Simulation summary

Calculations on In₆Zn₃Hf₂La (space group C2/m) with WC yield a D(E) averaged from about 0.4 eV below to about 0.4 eV above E_F of 0.379 states/eV per atom.
Calculations on LiGeP (space group P3m1) with WC yield an orientationally averaged effective hole mass (harmonic average) of 0.501 mₑ.
With r2SCAN, we obtain for BaInAlTe4 (space group P4/nbm) a heat of formation of -1.04 eV atom⁻¹.
With LDA, we obtain for ordered Ba₀.₅Ca₀.₅Se (space group P6₃/mmc) a volume of 29.0 Å^3/atom.
With HSE06, we obtain for WPt5 (space group P-62m) (at 3 GPa) a D(E) averaged from about 0.2 eV below to about 0.2 eV above E_F of 0.791 states/eV per atom.
With r²SCAN+SOC, we obtain for LuSiS (space group P4/nmm) a D(E) averaged from about 0.4 eV below to about 0.4 eV above E_F of 0.233 states/eV per atom.
Calculations on ordered Sn₀.₄Ge₀.₆S₀.₄Te₀.₆ (space group Cm) (under uniaxial strain of +1% in the [100] direction) with r2SCAN yield a volume of 27.5 Å^3/atom.
With HSE06, we obtain for ordered AgIn₀.₅Ga₀.₅Te₂ (space group I-42m) a heat of formation of -0.39 eV atom⁻¹.
With PET-OMat-S (machine-learned potential), we obtain for ordered Sc₀.₂₅In₀.₂₅Ga₀.₅N (space group P3m1) (external pressure of 4.5 GPa) a volume of 13.2 Å^3/atom.
Calculations on ScBe₅ (space group P6/mmm) with PET-OMAD-S (machine-learned potential) yield a volume of 10.3 Å^3/atom.
With HSE06, we obtain for ordered W₀.₂₅Mo₀.₇₅C (space group Pmm2) a computed band gap of 0.00 eV.
With r2SCAN, we obtain for SrBaCsFrF₆ (space group F-43m) an average ε_∞ of 2.202, a directionally averaged long-wavelength refractive index of 1.484 and a birefringence (n_e − n_o) of 0.000.
Calculations on NiSe₆Br₂ (space group P-1) (fixed PdSe₆Br₂ cell) with rVV10 (remark: without LO-TO splitting) yield a highest phonon wavenumber at q = 0 (without LO–TO splitting) of 287 cm^-1.
With PBEsol, we obtain for RuMnAs₄ (space group P2/m) an a-axis lattice constant of 5.384 Å, a lattice parameter b of 2.915 Å, a unit-cell edge length c of 6.104 Å, a D_calc of 7.899 g/cm3, a mean nearest-neighbour distance of 2.395 Å and an interaxial angle β in the conventional cell of 90.45 degrees.
Calculations on Y₂SbSe (space group P4/mmm) with PBEsol yield a second-order elastic constant C13 of 18.11 GPa, a second-order elastic constant C33 of 192.7 GPa, a second-order elastic constant C44 of 26.60 GPa, a polycrystalline Poisson's ratio ν (Hill average) of 0.258, a longitudinal wave speed c_L in a polycrystal of 4.658 km/s and a transverse acoustic velocity v_T in polycrystalline form of 2.660 km/s.
With optB88-vdW, we obtain for AlLuBr₄Cl₂ (space group C2) a computed band gap of 3.58 eV.
Calculations on ilmenite-type ZnSnO3 (space group R-3) with PBEsol yield a lowest q = 0 optical phonon frequency ν_opt (minus sign if imaginary) of 113.1 cm^-1.
With PBEsol, we obtain for La₂YMgO (space group P4/mmm) a bulk modulus K of 64 GPa.
With B1WC, we obtain for Al₃P₂As (space group Imm2) (+0.5% biaxial strain parallel to (100)) a computed band gap of 2.16 eV.
With HSE06, we obtain for HfSnSi₂O₈ (space group Cmm2) an average electron effective mass of 0.38 mₑ.
Calculations on AlAu₂ (space group Cmc2₁) with r²SCAN+SOC yield a D(E) averaged from about 0.2 eV below to about 0.2 eV above E_F of 0.270 states/eV per atom.
With PBEsol, we obtain for MgCsRbBrCl₃ (space group I4mm) (remark: without LO-TO splitting) a highest phonon wavenumber at q = 0 (without LO–TO splitting) of 258 cm^-1.
With TM, we obtain for CsKGeCl6 (space group F-43m) an average electron effective mass of 0.51 mₑ.
Calculations on rock-salt ZrC (space group Fm-3m) (-1.5% biaxial strain parallel to (110)) with HSE06 yield a computed band gap of 0.00 eV.